Compound & Space group & System & Theory & Result \\
\hline
monoclinic YCrF7 & P2_1/c & - & r2SCAN+U & electron effective mass 26.00 m₀ \\
Mn6ZnGeN2 & P4/mmm & - & DFT (r2SCAN) & d ln M/d ln V 0.77; K 109 GPa \\
hexagonal Nb2AuC & P6_3/mmc & - & DFT (r2SCAN) & elastic tensor component C11 317 GPa; elastic tensor component C12 123 GPa; elastic tensor component C13 159 GPa; elastic tensor component C33 321 GPa; elastic tensor component C44 66.1 GPa \\
triclinic Bi12PtCl12 & P1 & - & r2SCAN+rVV10 & Cl 3p-band center vs. VBM (occupied states) -3.73 eV \\
trigonal MgScInI6 & P312 & - & r2SCAN+rVV10 & Sc quadrupolar coupling constant C_Q (absolute value) 0.315 MHz; max. NQR freq. (Sc) 0.068 MHz; electric field gradient V_zz at In -0.90 ×10²¹ V/m²; η of the EFG at In 0.00; In quadrupolar coupling constant C_Q (absolute value) 16.8 MHz; max. NQR freq. (In) 2.81 MHz \\
cubic ordered Mg0.75Zn0.25Se & P-43m & - & DFT (r2SCAN) & r²SCAN energy gap without spin-orbit interaction 2.85 eV \\
tetragonal SrAgIn5 & P4/mmm & - & DFT (r2SCAN) & partial DOS of Sr 4d states at E_F per eV and Sr atom 0.40; partial DOS of Ag 4d states at E_F per eV and Ag atom 0.091; partial DOS of In 5s states at E_F per eV and In atom 0.10; partial DOS of In 5p states at E_F per eV and In atom 0.40 \\
cubic Pt2NiAl & Fm-3m & - & DFT (r2SCAN) & net magnetization 0.11 Bohr magnetons per atom \\
trigonal Y2MnFeCl2 & P3m1 & - & r2SCAN+rVV10 & Im ε_inter at ħω = 0.5 eV 6.2; Im ε_inter at ħω = 0.75 eV 7.5; Im ε_inter at ħω = 1 eV 13; Im ε_inter at ħω = 1.25 eV 7.2; Im ε_inter at ħω = 1.5 eV 8.0; Im ε_inter at ħω = 2 eV 8.2 \\
TiTaRhIr & I-4m2 & - & DFT (r2SCAN) & net magnetization 0.00 Bohr magnetons per atom \\
orthorhombic BiMn2Se4 & Cmcm & - & DFT (r2SCAN) & magnetization 0.66 T; P(E_F) 100 % \\
triclinic MnV4O12 & P1 & - & r2SCAN+U & electron mass 4° off the [1−10] direction 2.7 m₀; electron mass 8° off the [110] direction 9.1 m₀; effective electron mass at 3° to the ab-plane normal 18 m₀ \\
monoclinic SrCuMgF6 & C2/c & - & r2SCAN+U & electric field gradient V_zz at Sr -3.75 ×10²¹ V/m²; η of the EFG at Sr 0.71; Sr quadrupolar coupling constant C_Q (absolute value) 27.7 MHz; max. NQR freq. (Sr) 4.42 MHz; electric field gradient V_zz at Cu 30.2 ×10²¹ V/m²; η of the EFG at Cu 0.02 \\
monoclinic PaAsS4 & C2 & - & r2SCAN+rVV10 & formation energy from the elements -1.03 eV per atom \\
cubic CuCr4TiSe8 & F-43m & - & DFT (r2SCAN) & average Bader volume of Cu 15.8 Å3; average Bader volume of Cr 10.9 Å3; average Bader volume of Ti 12.5 Å3; average Bader volume of Se 27.8 Å3 \\
triclinic C10H18MgN12O6 & P-1 & - & r2SCAN+rVV10 & average Bader charge of Mg 1.78 e; average Bader charge of C 0.67 e; average Bader charge of O -1.32 e; average Bader charge of N -0.73 e; average Bader charge of H 0.45 e \\
monoclinic LaMnC2 & Cc & - & DFT (r2SCAN) & electric field gradient V_zz at La 3.70 ×10²¹ V/m²; η of the EFG at La 0.50; La quadrupolar coupling constant C_Q (absolute value) 18.4 MHz; max. NQR freq. (La) 3.84 MHz; electric field gradient V_zz at Mn 10.5 ×10²¹ V/m²; η of the EFG at Mn 0.25 \\
Y4ZnIn & P4/mmm & - & DFT (r2SCAN) & C_abs/V of a small sphere in water (400–700 nm) 18 μm²/μm³; C_abs/V of a small sphere in water (700–1350 nm) 6.5 μm²/μm³ \\
C7H14ClNO6 & P-1 & - & r2SCAN + spin-orbit coupling & r2SCAN band gap with spin-orbit coupling 4.38 eV \\
triclinic C9H6FeO8 & P-1 & Mössbauer signal from 57Fe nuclei & r2SCAN+rVV10 & δ_IS (Fe, rel. to α-Fe) -0.31 mm/s; Mössbauer quadrupole splitting of iron 0.46 mm/s; electric field gradient V_zz at Fe 2.69 ×10²¹ V/m²; η of the EFG at Fe 0.36 \\
K2CuPu3O12 & C2/m & - & r2SCAN shifted to the HSE06 gap & static refractive index n(0) 2.25; ε_∞ 5.06; real part of the complex refractive index at 589 nm 2.53; Δn(λ → ∞) 0.176; birefringence at 589 nm 0.319; direct-transition absorption onset at α = 1 × 10⁴ cm⁻¹ 2.30 eV \\
monoclinic Ni3ZnB2 & C2/m & - & DFT (r2SCAN) & average Bader volume of Ni 9.9 Å3; average Bader volume of Zn 11.7 Å3; average Bader volume of B 6.8 Å3 \\
orthorhombic Sn4Sb2AsSe & Fmm2 & - & r2SCAN+rVV10 & spectral extent of optical hyperbolicity 0.00 eV; average interband ε₂ between 800 and 2500 nm 45 \\
monoclinic Mg3Ag4Ga2 & C2/m & - & DFT (r2SCAN) & shortest Ag–Ga bond length 2.58 Å; shortest Mg–Ag bond length 2.97 Å \\
KFe2S2 & I4/mmm & - & DFT (r2SCAN) & electron effective mass 4.20 m₀ \\
trigonal RbCdPuBr6 & P-31c & - & r2SCAN+U & shortest Cd–Br bond length 2.80 Å; shortest Pu–Br bond length 2.89 Å; shortest Rb–Br bond length 3.45 Å \\
cubic Pd20Ag3P6 & Fm-3m & - & DFT (r2SCAN) & elastic tensor component C11 227 GPa; elastic tensor component C12 138 GPa; elastic tensor component C44 37.4 GPa \\
trigonal Fr3Sn2Br9 & P-3m1 & - & r2SCAN+rVV10 & average Bader charge of Fr 0.87 e; average Bader charge of Sn 1.43 e; average Bader charge of Br -0.61 e \\
trigonal NaTl3Be2F8 & P-3m1 & - & r2SCAN shifted to the HSE06 gap & static refractive index n(0) 1.70; ε_∞ 2.91; real part of the complex refractive index at 589 nm 1.73; Δn(λ → ∞) 0.004; birefringence at 589 nm 0.005; Abbe number 34 \\
MgNbVO6 & P42nm & - & DFT (r2SCAN) & E(VB) − E(VB−1) 0.21 eV \\
tetragonal HfNb3Mo2 & P4/mmm & - & DFT (r2SCAN) & electric field gradient V_zz at Hf -2.93 ×10²¹ V/m²; η of the EFG at Hf 0.00; Hf quadrupolar coupling constant C_Q (absolute value) 239 MHz; max. NQR freq. (Hf) 51.2 MHz \\
La2Ir4Sn3Ge & P-4m2 & 119Sn Mössbauer spectrum & DFT (r2SCAN) & average Mössbauer isomer shift (IS) referenced to CaSnO3 or SnO2 1.53 mm/s \\